Formula; Space group; Case; expt.; Method; Remark; net magnetic moment μ [Bohr magnetons per atom]
wolframite-type FeWO4; -; +0.75% isotropic strain within the (001) plane; -; GGA-PBEsol; -; 0.7
Cl1 Fe1 Mo1 O4; P4/nmm, #129; -; -; vdW-DF-C09; -; 0.0
CoGe2F6; P-1; on the lattice of CrGe2F6; -; HSE; -; 0.3
Co3 Mo2; P3m1, #156; at a pressure of 12 GPa; -; GGA-PBEsol; doubtful; 0.4
Mn1 Pd2 Pt1; P4/mmm, #123; -; -; DFT-LDA; -; 1.0
cubic CoO; Fm-3m, #225; -0.8% isotropic strain within the (110) plane; -; SOGGA; not the ground state; 1.4
Fe3 Ir1 Si4; R3, #146; -; -; GGA-PBEsol; -; 0.1
Co9 Ga2 Zn1; P4/mmm, #123; -; -; DFT-LDA; -; 1.0
Fe1 La2 Mg1 Se6; R-3, #148; -; -; BEEF-vdW; -; 0.1
Fe2 O9 Ru1 Sr3; P-3m1, #164; -0.5% isotropic strain within the (11-20) plane; -; r²SCAN; -; 0.7
Al1 Co4 Ti3; P4/mmm, #123; -; -; DFT-LDA; -; 0.2
Fe1 In3 Ir4; P4/mmm, #123; lattice fixed to that of FeIr4Al3; -; r2SCAN-L; -; 0.5
Ca1 Fe2 Si2; I4/mmm, #139; uniaxial strain ε = -1% along [001]; -; GGA-PBEsol; -; 0.2
MnOsSi2; P21; at 12 GPa; -; GGA-PBEsol; -; 0.2
Co1 V1; Pm-3m, #221; uniaxial strain ε = +1% along [110]; -; PBEsol+SOC; -; 0.9
As1 Mn1 Na1; P4/nmm, #129; at a pressure of 4.5 GPa; -; DFT-LDA; -; 0.5
BaSrFe2O6; P4/mmm; +4.5% shear strain between [001] and [100]; -; GGA-PBEsol; -; 0.7
F6 Fe1 Mg1; R-3, #148; -; -; GGA-PBEsol; -; 0.5
SmAg2Ge2; I4/mmm; -1% biaxial strain in the (001) plane; -; mTASK; -; 1.1
Zr2Fe8SiGe3; Amm2; spins alternating (100) planes; -; HISS; -; 0.0
Co1 Fe9 Mn1 Pt1; P4mm, #99; -; -; GGA-PBEsol; -; 2.1
Fe1 Ir1 Pt6; I4/mmm, #139; -; -; r²SCAN; -; 0.6
Heusler Cu2MnSn; -; moments at tetrahedral angles; Cu2MnSn (L2_1, Fm-3m): saturation moment per atom = 1.03 μB; GGA-PBEsol; -; 0.0
pyrochlore Lu2Os2O7; -; -; -; rSCAN; doubtful: the run may have ended in a false, metastable or unconverged electronic or spin state; 0.0
NbCo; R-3m; -; -; r²SCAN; -; 0.8
Cs2MnF6; P-3m1; -; -; PBEsol+SOC; -; 0.3
Co4 Cu5 Ni1; P3m1, #156; -; -; vdW-DF-C09; -; 0.7
Cu1 Np1 O1 Sb1; P4/nmm, #129; -; -; rMS-RPBEl; -; 0.8
Pt7Ni5; Pmm2; +1% biaxial strain in the (010) plane; -; GGA-PBEsol; -; 0.4
Cu1 O6 V2; P-1, #2; -1.6% isotropic strain within the (001) plane; -; GGA-PBEsol; -; 0.1
Co3 Fe3 Ni1; I4mm, #107; -2.4% isotropic strain within the (110) plane; -; r²SCAN; -; 2.1
O6 Pb2 Ru1 Ta1; P4/mmm, #123; at a pressure of 10 GPa; -; r²SCAN; -; 0.1